Calculated properties

TASK on r2SCAN+rVV10 geometries run on 2H-MoSe₂:P (P63/mmc, [P] = 5.0×10²⁰ cm⁻³, 1.56% of Se sites), bulk layered crystal, periodic array of neutral dopants, at the undoped r2SCAN+rVV10 lattice, no spin-orbit coupling (remark: not checked against measurements) finished: doping-induced change in the energy of the conduction valley at 0.25 of the way along K→H relative to the CBM = -0.013 eV